{"formula": "Cs2LiYI6", "sg": "Fm-3m", "case": "+2% uniaxial strain along [110], other dimensions held", "xc": "hybrid DFT (HSE06)", "remark": "doubtful", "hole mass (harmonic mean over directions) [m_e]": 0.933}
{"formula": "Cd2Al3GaTe8", "sg": "C2", "xc": "DFT-PBEsol", "hole mass (harmonic mean over directions) [m_e]": 0.268}
{"formula": "ZnAs₂F₁₂", "sg": "P1̄, no. 2", "case": "at p = 6 GPa", "xc": "r2SCAN+D3(BJ)", "remark": "doubtful", "hole mass (harmonic mean over directions) [m_e]": 3.560}
{"formula": "SnMgSSe", "case": "free-standing 2D crystal, +1.5% equibiaxial in-plane strain", "xc": "WC", "hole mass (harmonic mean over directions) [m_e]": 1.314, "energy relative to the unstrained cell [meV/atom]": 4.631, "mean in-plane stress, positive in tension [N/m]": 1.333}
{"formula": "CaF₂", "sg": "Fm3̄m, no. 225", "case": "uniaxial strain ∥ [111]: -0.5%", "xc": "mBJ", "hole mass (harmonic mean over directions) [m_e]": 2.314}
{"formula": "MgSb4O8", "sg": "P-1", "case": "on the lattice of MgBi4O8", "xc": "DFT (r2SCAN)", "hole mass (harmonic mean over directions) [m_e]": 1.576, "median energy of the optical transitions [eV]": 5.487}
{"formula": "NaGaO₂", "sg": "R3̄m, no. 166", "xc": "TASK", "remark": "doubtful", "hole mass (harmonic mean over directions) [m_e]": 1.369}
{"formula": "ordered W₀.₅Mo₀.₅O₃", "case": "free-standing 2D crystal", "xc": "DFT (r2SCAN)", "hole mass (harmonic mean over directions) [m_e]": 1.169}
{"formula": "C₂H₂Cl₄", "sg": "P2₁/c, no. 14", "xc": "LAK", "remark": "doubtful", "hole mass (harmonic mean over directions) [m_e]": 2.778}
{"formula": "As₂OS₂", "sg": "C2/m, no. 12", "xc": "DFT (LDA)", "remark": "doubtful", "hole mass (harmonic mean over directions) [m_e]": 0.967}
{"formula": "ZnVPO6", "sg": "Cm", "xc": "DFT (r2SCAN)", "remark": "doubtful", "hole mass (harmonic mean over directions) [m_e]": 4.537}
{"formula": "La2In2O4I3Br", "sg": "I4mm", "xc": "OFR2", "hole mass (harmonic mean over directions) [m_e]": 1.248}
{"formula": "Mo₃Si₅Ge", "sg": "C2, no. 5", "xc": "HSE12", "remark": "doubtful", "hole mass (harmonic mean over directions) [m_e]": 0.478}
{"formula": "C₈H₈ClNO₆", "sg": "P1̄, no. 2", "xc": "r2SCAN+D3(BJ)", "remark": "doubtful", "hole mass (harmonic mean over directions) [m_e]": 4.959}
{"formula": "LiNO3", "sg": "R-3c", "xc": "SCAN", "hole mass (harmonic mean over directions) [m_e]": 3.639}
{"formula": "CaCdOS", "sg": "P63mc", "case": "+1% uniaxial strain along [0001]", "xc": "TASK", "hole mass (harmonic mean over directions) [m_e]": 0.647}
{"formula": "SrLa2SnO6", "sg": "R3", "case": "+2% biaxial strain in the (0001) plane, other dimensions held", "xc": "DFT (r2SCAN)", "hole mass (harmonic mean over directions) [m_e]": 1.739, "energy relative to the unstrained cell [meV/atom]": 11.81, "mean in-plane stress, positive in tension [GPa]": 6.075}
{"formula": "defect chalcopyrite HgGa₂Se₄", "case": "uniaxial strain ∥ [001]: +1%", "xc": "DFT-PBEsol", "hole mass (harmonic mean over directions) [m_e]": 0.213, "energy relative to the unstrained cell [meV/atom]": 0.219, "uniaxial stress, positive in tension [GPa]": 0.307}
{"formula": "C6H6S6", "sg": "P21/c", "case": "+0.8% uniaxial strain along [010]", "xc": "DFT (LDA)", "hole mass (harmonic mean over directions) [m_e]": 3.839}
{"formula": "Cs₂NaYbCl₆", "sg": "Fm3̄m, no. 225", "case": "-1.2% (001) biaxial strain", "xc": "DFT (r2SCAN)", "remark": "doubtful", "hole mass (harmonic mean over directions) [m_e]": 1.714}
{"formula": "HP2-SiS₂", "xc": "DFT (r2SCAN)", "remark": "doubtful", "hole mass (harmonic mean over directions) [m_e]": 1.840}
{"formula": "GeBr₄", "sg": "I4̄2m, no. 121", "case": "at p = 1.5 GPa", "xc": "rVV10", "remark": "doubtful", "hole mass (harmonic mean over directions) [m_e]": 0.748}
{"formula": "C₆H₁₀F₆N₂Si", "sg": "P2/c, no. 13", "xc": "DFT (LDA)", "hole mass (harmonic mean over directions) [m_e]": 4.297}
{"formula": "Cd₂ZnS₂Se", "sg": "P3m1, no. 156", "case": "at p = 4.5 GPa", "xc": "WC", "hole mass (harmonic mean over directions) [m_e]": 0.254}